{"formula": "InSnSe3", "sg": "P-1", "xc": "PBEsol", "unit-cell parameter a [Å]": 6.037, "b-axis lattice constant [Å]": 6.934, "c-axis lattice parameter [Å]": 7.602, "ρ [g/cc]": 5.695, "average nearest-neighbor distance [Å]": 2.690, "shortest nearest-neighbor distance [Å]": 2.681}
{"formula": "monoclinic Mg₂Ir₂Si", "sg": "C2/m", "case": "Ag_{Ir}, 1 of 12 replaced", "xc": "r2SCAN", "unit-cell parameter a [Å]": 8.616, "b-axis lattice constant [Å]": 8.646, "c-axis lattice parameter [Å]": 4.382, "average nearest-neighbor distance at the 9-coordinate dopant site [Å]": 2.804, "per-atom volume change ΔV/V_0 [%]": 0.560}
{"formula": "Pd14SnSb", "sg": "P4/mmm", "xc": "r2SCAN", "unit-cell parameter a [Å]": 5.727, "c-axis lattice parameter [Å]": 7.588}
{"formula": "monoclinic FeNiSe₄", "sg": "P2₁/c", "xc": "PBEsol", "unit-cell parameter a [Å]": 5.756, "b-axis lattice constant [Å]": 5.782, "c-axis lattice parameter [Å]": 5.764, "ρ [g/cc]": 7.451, "average nearest-neighbor distance [Å]": 2.354, "angle β between the conventional lattice vectors a and c [deg]": 90.42}
{"formula": "monoclinic Mo₃Al₈", "sg": "C2/m", "case": "Pb_{Al} (site 4 of 4), 1 of 24 replaced", "xc": "r2SCAN", "unit-cell parameter a [Å]": 9.232, "b-axis lattice constant [Å]": 3.638, "c-axis lattice parameter [Å]": 10.20, "average nearest-neighbor distance at the 12-coordinate dopant site [Å]": 2.861, "per-atom volume change ΔV/V_0 [%]": 2.430}
{"formula": "trigonal NbMoSeTe₃", "sg": "P3m1", "case": "Ta_{Nb}, 1 of 4 replaced", "xc": "r2SCAN+rVV10", "unit-cell parameter a [Å]": 3.561, "c-axis lattice parameter [Å]": 13.86, "average nearest-neighbor distance at the 6-coordinate dopant site [Å]": 2.694, "per-atom volume change ΔV/V_0 [%]": -0.009}
{"formula": "PbTi3O7", "sg": "P21/m", "case": "In substituting for Pb, 1 in 4", "xc": "r2SCAN", "unit-cell parameter a [Å]": 6.575, "b-axis lattice constant [Å]": 3.774, "c-axis lattice parameter [Å]": 10.77, "average nearest-neighbor distance at the 5-coordinate dopant site [Å]": 2.159, "per-atom volume change ΔV/V_0 [%]": -0.984}
{"formula": "In2Ga3P3S3", "sg": "Pmm2", "xc": "r2SCAN", "unit-cell parameter a [Å]": 3.898, "b-axis lattice constant [Å]": 11.93, "c-axis lattice parameter [Å]": 5.481, "ρ [g/cc]": 4.092, "average nearest-neighbor distance [Å]": 2.348, "mean Ga–neighbor distance (4 nearest neighbors) [Å]": 2.355}